DFT results

Compound  Symmetry  System  Method  Debye temperature Θ_D from the average sound velocity [K]
CrCuNi₂  F222  -  MACE-MPA-0 (machine-learned potential)  464.9
chalcopyrite-type CuPN₂  -  -  PBEsol  693.0
Ta2CrRu  P4/mmm  -  HSE06  408.6
BaSrCa₂P₂O  I4mm  -  PBEsol  362.4
Ba₂TiO₃H  Immm  -  r²SCAN  379.5
ZrTe3Se  Ama2  -  HSE06  216.2
Ge7C  Pmm2  -  PET-OMat-S (machine-learned potential)  367.3
V₅Pt  C2/m  -  HSE06  418.2
MoPdPt  Cmmm  -  HSE06  377.8
Na₂LaScTe₄  P2/m  at the lattice parameters of Na₂YScTe₄  PBEsol  212.4
TaV2C2  Immm  -  PBEsol  574.2
SnSi7C3Ge5  R3m  -  PBEsol  463.6
Cd₅Ir₆Al  Immm  -  PBEsol  270.9
CaRuSi₃  Cmmm  -  PBEsol  444.5
IrPbTe₄  P2/m  -  r2SCAN+rVV10  196.8
Pd3P2O8  P-1  -  HSE06  362.7